First-principles data

We ran SevenNet-0 (machine-learned potential) on the (10-10) surface of TaMoN2 in P-3m1 (5.0 Å film) and found that its specific surface energy is 1.1 J/m^2.

We ran DFT-PBE on the (11-20) surface of AgHf2N3 in #166 (slab thickness = 9.8 Å) (remark: doubtful: it includes the strain energy of another functional's geometry) and found that its specific surface energy is 1.7 J/m^2.

We ran DFT-PBEsol on the (010) surface of HfZrO4 in #11 (slab thickness = 7.1 Å) and found that its specific surface energy is 1.1 J/m^2.

When the (110) surface of YScN2 in #123 (slab thickness = 16.5 Å) is calculated with DFT-PBE, the specific surface energy is 0.9 J/m^2.

We ran MEAM (force field) on the (001) surface of CoPt in #10 (slab thickness = 12.9 Å) and found that its specific surface energy is 2.0 J/m^2.

When the (100) surface of TiW4 in #12 (slab thickness = 12.8 Å) is calculated with DFT-PBE (remark: doubtful: it includes the strain energy of another functional's geometry), the specific surface energy is 3.3 J/m^2.

When the (010) surface of Al2AsN in Cm (5.4 Å film) is calculated with DFT-PBEsol, the specific surface energy is 0.7 J/m^2.

We ran rigid-ion Morse (force field) on the (100) surface of BaSrTiO4 in I4mm (5.9 Å film) and found that its specific surface energy is 1.1 J/m^2.

We ran DFT-PBE on the (110) surface of AlSb in F-43m (10.9 Å film) (remark: doubtful: it includes the strain energy of another functional's geometry) and found that its specific surface energy is 0.6 J/m^2.

When the (10-10) surface of wurtzite AlAs in P63mc (13.9 Å film) is calculated with PET-MAD-S 1.6 (machine-learned potential), the specific surface energy is 0.8 J/m^2.

We ran DFT-r2SCAN on the (100) surface of anhydrite (CaSO4) in #63 (slab thickness = 10.5 Å) and found that its specific surface energy is 0.3 J/m^2.

When the (110) surface of L21 LuCu2In (slab thickness = 6.8 Å) is calculated with PBE+D3(BJ) (remark: doubtful: it includes the strain energy of another functional's geometry), the specific surface energy is 1.7 J/m^2.

When the (100) surface of Ni2Au in #12 (slab thickness = 6.5 Å) is calculated with DFT-PBE, the specific surface energy is 0.9 J/m^2.

We ran PBE+U on the (010) surface of TiNbO4 in Cmmm (10.1 Å film) (remark: doubtful: it includes the strain energy of another functional's geometry) and found that its specific surface energy is 0.7 J/m^2.

When the (100) surface of Ga5NP3As in #44 (slab thickness = 7.5 Å) is calculated with DFT (LDA) (remark: doubtful: it includes the strain energy of another functional's geometry), the specific surface energy is 0.9 J/m^2.

We ran DFT-PBEsol on the (001) surface of rock-salt LuBi (slab thickness = 15.3 Å) and found that its specific surface energy is 0.6 J/m^2.

When the (10-10) surface of Mg2ZnO3 in P-3m1 (7.8 Å film) is calculated with rigid-ion Morse (force field), the specific surface energy is 2.8 J/m^2.

When the (100) surface of ZrTiSi2 in #31 (slab thickness = 9.2 Å) is calculated with r2SCAN+SOC (remark: doubtful: it includes the strain energy of another functional's geometry), the specific surface energy is 1.9 J/m^2.

When the (001) surface of ZrTiSi4 in #12 (slab thickness = 7.2 Å) is calculated with DFT-PBEsol, the specific surface energy is 1.8 J/m^2.

When the (100) surface of Na2LiTe3 in #63 (slab thickness = 7.0 Å) is calculated with DFT-PBEsol, the specific surface energy is 0.3 J/m^2.

When the (010) surface of TiGeO4 in Cmmm (9.8 Å film) is calculated with BLYP (remark: doubtful: it includes the strain energy of another functional's geometry), the specific surface energy is 0.9 J/m^2.

We ran DFT-PBEsol on the (110) surface of Ru2ZnGe in #123 (slab thickness = 8.4 Å) and found that its specific surface energy is 1.9 J/m^2.

We ran DFT-PBEsol on the (100) surface of Ni2Cu3 in #12 (slab thickness = 10.8 Å) and found that its specific surface energy is 2.4 J/m^2.

We ran PET-MAD-S 1.6 (machine-learned potential) on the (11-20) surface of Pb4SnSe5 in #166 (slab thickness = 4.4 Å) and found that its specific surface energy is 0.2 J/m^2.

When the (010) surface of SiC in #8 (slab thickness = 8.4 Å) is calculated with DFT-PBE, the specific surface energy is 1.2 J/m^2. Experimentally, SiC (phase not stated) has a mean surface energy of 2.8 J/m² (ceramic).

When the (010) surface of Hg2ZnSTe2 in #44 (slab thickness = 8.8 Å) is calculated with RPBE (remark: doubtful: it includes the strain energy of another functional's geometry), the specific surface energy is 0.0 J/m^2.

We ran MACE-MPA-0 (machine-learned potential) on the (100) surface of LiCoAs in P4/nmm (3.8 Å film) and found that its specific surface energy is 1.2 J/m^2.

We ran DFT-PBE on the (110) surface of CoPtAuCu in #25 (slab thickness = 4.4 Å) and found that its specific surface energy is 1.3 J/m^2.

When the (100) surface of Mg5S3Te2 in #119 (slab thickness = 6.4 Å) is calculated with DFT-PBE, the specific surface energy is 0.4 J/m^2.

When the (11-20) surface of Ga3P2Sb in #156 (slab thickness = 4.0 Å) is calculated with DFT-PBEsol, the specific surface energy is 0.5 J/m^2.

We ran DFT-PBE on the (100) surface of TaNbSe8 in P422 (6.0 Å film) and found that its specific surface energy is 0.1 J/m^2.

We ran DFT-PBEsol on the (100) surface of CuSbS2 in #62 (slab thickness = 6.0 Å) and found that its specific surface energy is 0.5 J/m^2.